Calculated properties

At the r2SCAN+rVV10 on rescaled rev-vdW-DF2 geometries level, outward Cl diffusion at NiSi(111) (Ni/Si termination) (axes b < a < c, 1.3 Cl atoms/nm², from its most stable site 2.15 to 4.3 Å deep to that on the surface) (remark: not checked against measurements; a whole plane shifted sideways, so it may depend on the slab's size; metastable, as a structure with a displaced host atom lies over 1 eV lower; the saddle leads to a state with a displaced host atom) shows an overall activation energy (no ZPE) of 0.02 eV.
At the optB88-vdW//rev-vdW-DF2 level, (CH3)3CNH2(a) → CH3C(CH2)(CH3)NH2(a) + H(a) on Ru(0001) precovered with 2.9 trimethylenemethane/nm² (1.02 nm² cell, tmm: trimethylenemethane) (remark: the same calculation in rev-vdW-DF2 missed its lab check on clean surfaces' barriers; it binds differently on the clean surface) shows a transition-state energy relative to that on the clean surface, both referenced to the gas phase of 1.43 eV.
According to PBEsol, N diffusion along the coincidence interface of Rh(111) with N-terminated WC-type TaN(0001) (16:13 coincidence cell, rotation angle 13.9°, TaN strained by 1.5% and 1.5%) (remark: the same calculation in r2SCAN missed its lab check; an idealized interface) has a nitrogen interstitial migration energy in the [-101] direction of 1.12 eV and a nitrogen interstitial migration energy in the [1-21] direction of 1.12 eV.
At the harmonic transition-state theory on r2SCAN+rVV10//rev-vdW-DF2 level, the reaction CH2C(O)CHCO* → CHC(O)CHCO* + H* on Rh(100) (remark: the same calculation in rev-vdW-DF2 missed its lab check on barriers) shows a log10 of the forward rate coefficient in s⁻¹ at 200 °C of 3.9, a log10 of the forward rate coefficient in s⁻¹ at 300 °C of 5.6, a log10 of the forward rate coefficient in s⁻¹ at 400 °C of 6.7 and a base-10 logarithm of the per-site reverse rate constant in s⁻¹ at 300 °C and unit coverages of 7.2.
At the HSE06 (relaxed in HSE06) level, Cl_O in amorphous In-Ga-Zn-O (In:Ga:Zn = 1:1:4) (O site with d(O–Ga) = 1.82 Å and d(O–Zn) = 1.90, 1.94 Å in the defect-free cell) (remark: a learned potential made the glass; not checked against measurements; one site in one model) shows a Fermi level, counted upwards from the conduction band minimum, at which the ion takes two electrons and parts into a neutral O vacancy and a distant ion (charge +1) of 0.52 eV.
At the r2SCAN+rVV10 level, a vacuum-separated ZrO2 (111) slab containing 6 cation planes and constructed from the non-centrosymmetric orthorhombic structure (space group Pca2_1) (polar axis c, with 1 × (OH⁻ added on the positive face and H⁺ added on the negative face), doped with 1 Ge for Zr per 46 Å² cell, dopants in the outermost cation layer at the polarization's negative face) (remark: this method missed its lab check; includes a lasting rearrangement of the host) shows a segregation energy per Ge atom from the film center, negative if favored of -0.516 eV per Ge.
According to r2SCAN+rVV10//rev-vdW-DF2, Al(CH3)2BrCl* splitting into Al(CH3)BrCl* and CH3* on the (110) facet of D0₂₃-ZrAl3, Al-terminated (remark: this method puts whole depositions too far uphill) has a reaction energy for separately adsorbed reactants and products of -0.49 eV.
According to r²SCAN, the Be_C defect in Ti2AlC in P63/mmc (remark: not checked against measurements) has a defect formation energy of dissolved Be, carbon chemical potential from diamond, Be from its bulk of 4.53 eV.
At the binary-encounter-Bethe (BEB) theory on G0W0 levels//ωB97X-D3(BJ) level, gaseous MnI2 (name: manganese diiodide) (remark: not checked against measurements) shows a maximum total ionisation cross section by electron impact of 14.4 Å² and an electron energy at the ionization cross section maximum of 56 eV.
According to r²SCAN, Bi at the fcc Cu Σ9 (114)[1-10] symmetric tilt GB (solute on the Cu site 0.6 Å away from the interface plane, boundary area of 1.08 nm² per solute atom) (remark: this method missed its lab check) has a segregation energy relative to a substitutional site in bulk Cu (negative = favorable segregation) of -0.34 eV.
According to PBEsol, AuSn in P63/mmc (NiAs-type structure, in shear on (0001) along [2-1-10], other stresses relaxed) (remark: past the first instability in r2SCAN) has a true (Cauchy) shear stress when sheared by 17.5% of 4.30 GPa, a true (Cauchy) shear stress when sheared by 21% of 4.75 GPa, a true (Cauchy) shear stress when sheared by 22.8% of 4.87 GPa, a true (Cauchy) shear stress when sheared by 24.5% of 4.84 GPa and a true (Cauchy) shear stress when sheared by 28% of 2.07 GPa.
At the r²SCAN level, the (H_i + P_Si) complex in ZrSiO4 (zirconium(IV) silicate) in I41/amd (defect charge 0, Cs point symmetry) shows a P–H bond length at the defect of 1.388 angstrom and a total magnetic moment (spin contribution) of 0 μ_B.
At the r²SCAN level, vacancy-mediated beryllium diffusion in CoSi2 (cobalt disilicide) in Fm-3m (on the Si sublattice, in a pair with one Si vacancy) shows a Q_Bader(Be), lowest-energy state of 1.54 e, a magnetic moment of Be in the lowest-energy state of 0 μ_B, a relaxation volume in the lowest-energy state of -7.4 Å^3, a nearest beryllium-cobalt separation in the lowest-energy state of 2.32 angstrom and a nearest beryllium-silicon separation in the lowest-energy state of 2.46 angstrom.
At the PBEsol level, Co solute at the fcc Ir Σ3 (111)[1-10] STGB (coherent twin) (Ir-site substitution, solute areal density 5.21 nm⁻²) shows a μ(Co solute) of 1.28 μ_B.
At the PBE0-D3(BJ)//ωB97X-D3(BJ) level, gaseous Mo(GeH3O)(OH)Cl2 (remark: the singlet is spin-contaminated, so the true gap may be twice this) shows an E_S − E_T of 34.3 kJ/mol.
According to HSE06, the (V_Ga + N_O) complex in monoclinic gallium sesquioxide (with the Ga site 4-coordinated by O (⟨d⟩ = 1.84 Å) and the O site 3-coordinated by Ga (⟨d⟩ = 1.91 Å), net spin moment 1 μ_B at q = +3, 0 μ_B at q = +2, q = +2 metastable) (remark: one charge is never the lowest (negative U); the same atoms are lower as another defect; it has rearranged away from the named sites; such values missed their lab check) has an E(q = +3, R_eq of q = +2) − E(q = +3, R_eq of q = +3) of 1.87 eV, a S (q = +3, from the q = +2 geometry) of 42, a 1D effective phonon energy ħΩ, charge +3, +3/+2 CCD of 41 meV, an E(q = +2, R_eq of q = +3) − E(q = +2, R_eq of q = +2) of 1.98 eV, a S (q = +2, from the q = +3 geometry) of 39 and a 1D effective phonon energy ħΩ, charge +2, +3/+2 CCD of 48 meV.
According to r²SCAN, AlSb (aluminium antimonide) in F-43m (fully relaxed (111)[11-2] shear deformation) has a strain normal to the shear plane at 1.4% shear strain of 0.0 %, a strain normal to the shear plane at 3.5% shear strain of 0.1 %, a strain normal to the shear plane at 7% shear strain of 0.1 %, a strain normal to the shear plane at 10.5% shear strain of 0.1 %, a strain normal to the shear plane at 14% shear strain of 0.1 % and a strain normal to the shear plane at 17.5% shear strain of 0.0 %.
According to r2SCAN ΔSCF on r2SCAN+rVV10 geometries, a Br atom (bonded to 2 In of the surface) of reacted HBr (split into Br (on In) and H (on O)) on In2O3(111) (bixbyite, clean surface) (adsorbed at a surface density of 0.56 × 10¹⁴ per cm²) (remark: not checked against measurements; other products may be lower) has an E_B(Br 3d5/2) − E_B(Br 3d5/2, Br bonded to H in HBr gas) of -3.33 eV, an initial-state component of the Br 3d5/2 binding energy shift with respect to Br bound to H in gaseous HBr of -0.65 eV and a final-state term of ΔBE(Br 3d5/2) vs. gas-phase HBr (reference Br bonded to H) of -2.68 eV.
According to r2SCAN ΔSCF, an In atom (neighbours O at 2.05, 2.10, 2.14 and 2.35 Å; H at 1.80 Å; nearest metal Ga at 3.15 Å; 1.8 Å from the defect) at interstitial H (charge -1; as H on metal; nearest metals In at 1.8 Å, In at 2.0 Å, Ga at 3.1 Å, Ga at 3.5 Å and Ga at 3.7 Å) in amorphous InGaO_x (In/Ga = 1/1) (remark: not checked against measurements; a learned potential made the glass; usually not the lowest form at this charge; without the cell's charged background, about 0.2 eV higher per unit of positive charge) has an In 3d core-level shift (CLS) from the mean In binding energy in the pristine film of 0.01 eV.
At the r2SCAN+rVV10 level, one Xe atom on pristine 2D SiO2 (freestanding hexagonal bilayer) (trapped in its well within the hole) shows a mean in-plane outward displacement of the nearest O atoms from the guest (pore widening) of 0.05 angstrom and a mean in-plane outward displacement of the nearest Si atoms from the guest (pore widening) of 0.03 angstrom.
According to HSE06, S on Si's site next to interstitial Ni in diamond cubic Si in Fd-3m (charge +1, spin 1/2, about C1 symmetry, nucleus: Si with 4 Si at 2.34 to 2.35 Å, 5.23 Å from the atom with the most spin) (remark: the isotropic part lacks core polarization) has a smallest-magnitude principal value of the ²⁹Si hyperfine tensor of -17.4 MHz, an intermediate-magnitude principal value of the ²⁹Si hyperfine tensor of -18.7 MHz and a ²⁹Si A-tensor eigenvalue of greatest magnitude of -22.2 MHz.
According to r²SCAN, an O atom (neighbours Zn at 1.87 Å (which has 4 O), Ga at 1.93 Å (5 O), In at 2.11 Å (5 O); 2.56 Å from the defect) at interstitial H (charge -1; as H on metal; nearest metals In at 1.8 Å, In at 2.1 Å, In at 2.8 Å, Ga at 3.1 Å and In at 3.2 Å) in amorphous InGaZnO_x (In/Ga/Zn molar ratio 2/1/1) (remark: not checked against measurements; a learned potential made the glass; usually not the lowest form at this charge; without the cell's charged background, about 0.2 eV higher per unit of positive charge; with the core hole its sign may differ) has a ΔE_B(O 1s, initial state) with respect to the pristine-film O average of -0.47 eV and a ΔE_B(O 1s, initial state) with respect to the same site in the defect-free cell of -0.97 eV.
At the HSE06-D3(BJ)//r2SCAN+rVV10 level, the etch step (*Ge)2(*GeH)Ge• + CH3Cl(g) → (*Ge)2(*GeH)GeCl + CH3(g) (the dangling bond taking Cl from CH3Cl) on Ge(100)-(2×1):H with one H per dimer atom (lateral cell size: 1.28 nm²) (remark: its k-points omit Γ, so the gap may be too wide) shows an E_LUMO − E_vac of the slab (after the step, any gaseous product desorbed) of -3.67 eV.
At the binary-encounter-Bethe (BEB) theory on Hartree-Fock orbitals with an ωB97M-V threshold level, gaseous Pd(hfac) (name: (hexafluoroacetylacetonato)palladium) (remark: not checked against measurements; its ionization threshold is unsure) shows a total electron ionization cross section at 10 eV of 0.0549 Å², a total electron ionization cross section at 12 eV of 0.450 Å² and a total electron ionization cross section at 15 eV of 1.40 Å².
According to HSE06//r2SCAN+rVV10, the reaction HF(g) → HF(surface, split or whole) on 4H-SiC(11-20) + 0.9 HF/nm² (adsorbed on the bare surface) (in-plane supercell area: 1.07 nm2) (remark: r2SCAN+rVV10 missed its lab check on metals) has an average ΔE of reaction over the coverage range from zero to the present coverage of -3.71 eV.
According to DD-RSH-CAM, iridium at the dysprosium position in cubic dysprosium sesquioxide (Wyckoff 8a site, 6-fold coordinated by O, mean neighbour distance 2.28 Å) (remark: this charge state isn't settled) has a shortest Ir–O bond length, q = 0 of 2.12 angstrom, a distance of the Ir atom from the lattice site, charge 0 of 0.00 angstrom, a shortest Ir–O bond length, q = -1 of 2.15 angstrom, a distance of the Ir atom from the lattice site, charge -1 of 0.00 angstrom, a shortest Ir–O bond length, q = -3 of 1.97 angstrom and a distance of the Ir atom from the lattice site, charge -3 of 1.29 angstrom.
At the binary-encounter-Bethe (BEB) theory on G0W0 levels//ωB97X-D3(BJ) level, gaseous ZrI3 (name: zirconium triiodide) (remark: not checked against measurements) shows a total electron ionization cross section at 8 eV of 0.0162 Å², a total electron ionization cross section at 10 eV of 0.283 Å², a total electron ionization cross section at 12 eV of 2.63 Å², a total electron ionization cross section at 15 eV of 7.21 Å², a total electron ionization cross section at 20 eV of 12.7 Å² and a total electron ionization cross section at 30 eV of 18.6 Å².
At the HSE06 level, interstitial H near the pseudomorphic In0.5Ga0.5As/InP(001) interface (d = 3.1 Å from interface 1 into In0.5Ga0.5As, 1 As bond(s) for q = +1, 1 Ga bond(s) for q = -1) (remark: one site in one model; one charge is only metastable; this method missed its lab check) shows a +1/-1 trap level above the InP valence band edge of 1.21 eV and a distance below the InP CBM of the Fermi level at which charge states +1 and -1 have equal formation energy of 0.11 eV.
According to r²SCAN, Ia-3 In2O3 with 4.8×10²⁰ La atoms/cm³ occupying 1.56% of the In positions (r2SCAN cell dimensions of the dopant-free crystal, periodic neutral dopants on 6-coordinate sites with O ligands, local point group 2, spin-orbit effects excluded) (remark: not checked against measurements; another form is close in energy, and other methods may prefer it) has a doped-to-undoped conduction band velocity ratio at the filling level for one electron per dopant, corrected for supercell band folding of 0.99, a spectral weight retained by the unfolded CB at the energy that one electron per dopant would fill it to of 98 %, a La character of the conduction band at the Fermi level corresponding to one electron per dopant of 0.2 % and a fraction of the conduction band on the replaced host atom prior to doping, at the filling level for one electron per dopant of 0.9 %.
According to transition-state theory on HSE06-D3(BJ)//r2SCAN+rVV10, the ligand transfer Cl* + Hacac → acac* + HCl, which hands acac to a top Zn atom (originally bonded to 4 Cl) on δ-ZnCl2(100) (1.82 nm² cell) (remark: r2SCAN+rVV10 missed its lab check on barriers; a lower path may exist; the products lie above the transition state) has a base-10 logarithm of the forward rate constant in s⁻¹ at 150 °C, with the adsorbed state as the initial state of -3.9, a base-10 logarithm of the forward rate constant in s⁻¹ at 250 °C, with the adsorbed state as the initial state of -0.6 and a base-10 logarithm of the forward rate constant in s⁻¹ at 350 °C, with the adsorbed state as the initial state of 1.6.
According to HSE06 on r2SCAN geometries, an O atom (bonded to 2 In and 2 Ga; 3.67 Å from the defect) at interstitial H (charge +1; as a hydroxyl; nearest metals Ga at 2.5 Å, In at 2.6 Å, In at 2.9 Å, In at 3.0 Å and In at 3.1 Å) in amorphous In-Ga oxide (In:Ga = 3:1) (remark: such values missed their lab check; a learned potential made the glass) has a C_Q (e²qQ/h) of ¹⁷O of -2.80 MHz.
According to LAK on r2SCAN geometries, a Zn atom (bonded to 3 O and 1 H; to 4 O without the defect; 1.68 Å from the defect) at interstitial H (charge -1; as H on metal; nearest metals Ga at 1.7 Å, Zn at 1.7 Å, Ga at 2.6 Å, Zn at 2.9 Å and Zn at 3.3 Å) in amorphous Ga-Zn oxide (Ga:Zn = 1:2) (remark: such values missed their lab check; a learned potential made the glass; usually not the lowest form at this charge) has a ⁶⁷Zn quadrupolar coupling constant C_Q of -18.9 MHz.